DFT results

compound, space group, system, experiment, functional, remark, result
Ca2Au4Ga3Sn, P-4m2, "V_Au⁰ (site 2 of 3), 30-atom supercell, elemental reference states", -, SevenNet-l3i5 (machine-learned potential), -, defect formation energy 0.91 eV
Zr3NbC4, Cmmm, "H_i⁰, 32-atom supercell, elemental reference states", -, DFT (LDA), doubtful: it includes the strain energy of another functional's geometry, defect formation energy 0.61 eV
beta-Mn3Al9Si, -, "Ag_Mn, 1 of 6 replaced", -, hybrid DFT (HSE06), "doubtful: the moment doesn't fit the electron count, so bands are partly filled on this k-mesh", calculated gap between filled and empty levels 0.000 eV; net spin moment of the cell 9.25 μB; largest spin moment on one atom 2.728 μB
RhCo (100) surface, I41/amd, t_film = 5.4 Å, -, DFT (LDA), -, density of states within about 0.2 eV of the Fermi level 2.162 states/eV per atom; spin polarisation near the Fermi level -26.49 %; largest spin moment on one atom 1.778 μB
zirconium(IV) oxide, Pca21, -, ZrO2 (phase not stated): band gap = 5.7 eV (approximate), r2SCAN+rVV10, -, calculated widest gap near the Fermi level 4.385 eV; calculated gap between filled and empty levels 4.385 eV
orange mercury diiodide, I41/amd, "sheet, 1L nanosheet", -, DFT (LDA), -, mean electron mass 0.42 m_e
Fe2Pd6Cu, Fmmm, -, -, hybrid DFT (HSE06), -, net moment 0.99 μB/atom
TaVGe, Imma, -, -, BEEF-vdW, -, density of states within about 0.4 eV of the Fermi level 0.759 states/eV per atom
Pt5Zn4Ga, P4/mmm, -, -, vdW-DF2, -, density of states within about 0.2 eV of the Fermi level 0.240 states/eV per atom
D03 Fe3Ga, -, "Ge_Fe (next to 8 Fe), 8.33% Ge substitution", -, v2-sregTM, -, density of states within about 0.4 eV of the Fermi level 0.894 states/eV per atom; spin polarisation near the Fermi level -33.25 %; net spin moment of the cell 20.98 μB; largest spin moment on one atom 2.493 μB
SrZnCl4 (001) surface, I41/a, t_film = 10.7 Å, -, DFT (r2SCAN), -, surface energy 0.25 J/m2
CaPt3PdB, P6/mmm, "V_B⁰, 36-atom supercell", -, DFT-PBEsol, -, density of states within about 0.4 eV of the Fermi level 0.482 states/eV per atom
Ga6AlAs7, R3, "V_As⁰ (site 1 of 3), 42-atom supercell", -, hybrid DFT (HSE06), doubtful, calculated widest gap near the Fermi level 0.954 eV; net spin moment of the cell 0.500 μB; largest spin moment on one atom 0.049 μB
CaV2O5, Pmmn, "Ir_V, 1 of 8 replaced", -, DFT (r2SCAN), doubtful: it includes the strain energy of another functional's geometry, substitution energy 7.68 eV
TiRhZn (11-20) surface, P-3m1, t_film = 8.7 Å, -, DFT (r2SCAN), -, density of states within about 0.2 eV of the Fermi level 0.627 states/eV per atom
VMo11, Immm, "(001) surface, 19.8 Å film", -, DFT (LDA), -, calculated band gap 0.00 eV
Ti3Pt2NiGe3, P3m1, -, -, DFT (LDA), -, mean electron mass 1.97 m_e
AgSb3Te4, I4/mmm, -, -, DFT (r2SCAN), -, volume 29.8 Å³/atom
Ti3Pt5Ag4, Cm, -, -, DFT-PBEsol, -, volume 15.7 Å³/atom
lead monoselenide, P63/mmc, -, "PbSe (cubic, Fm-3m): band gap = 0.27 eV (300 K)", HSE12s, -, calculated band gap 0.38 eV
Ni4Cu4Zn, I4/mmm, "(001) surface, 3.6 Å film", -, DFT-PBEsol, -, calculated band gap 0.00 eV
Ru5Rh, Cm, -, -, SOGGA, -, density of states within about 0.2 eV of the Fermi level 0.848 states/eV per atom
Co6PdPt3Ni6, Fmm2, -, -, DFT-PBEsol, -, energy of formation -0.03 eV/atom
ZrIr3B4, P63/m, -, -, optB88-vdW, -, density of states within about 0.4 eV of the Fermi level 0.271 states/eV per atom
Pt2SSe2Te, Pm, "P_Te (site 2 of 2), 1 of 4 replaced", -, HSEsol, -, density of states within about 0.4 eV of the Fermi level 0.134 states/eV per atom
Hg2Zn4SSe5, Cm, -, -, hybrid DFT (HSE06), -, mean distance from Zn to its 4 nearest neighbours 2.469 Å
Pb2CdSe3, Immm, -, -, PET-MAD-S 1.6 (machine-learned potential), -, shear modulus (Hill average) 20.70 GPa; Young's modulus (Hill average) 54.87 GPa; Poisson's ratio (Hill average) 0.325; longitudinal speed of sound in a polycrystal 3.213 km/s; transverse speed of sound in a polycrystal 1.636 km/s; elastic Debye temperature 181.2 K
MgZnPt3Si, R3m, -, -, rev-vdW-DF2, doubtful: it includes the strain energy of another functional's geometry, energy of mixing from Mg2Pt3Si and Zn2Pt3Si in the R-3m structure -13.20 meV/atom
Nb2CoIrPb2, P-4m2, -, -, hybrid DFT (HSE06), -, mean electron mass 0.86 m_e
La2Ni2Sn, P4/mbm, -, -, PET-OMat-S (machine-learned potential), -, volume 22.5 Å³/atom
caesium tetrafluoroaluminate, P-62m, -, -, hybrid DFT (HSE06), -, calculated widest gap near the Fermi level 9.332 eV; calculated gap between filled and empty levels 9.332 eV
Ba3Ni2O6, I4/mmm, "Cd_Ni, 1 of 8 replaced", -, DFT (r2SCAN), -, lattice constant a 3.964 Å; lattice constant c 21.50 Å; mean distance from the doped site to its 5 nearest neighbours 2.219 Å; change in volume per atom 2.904 %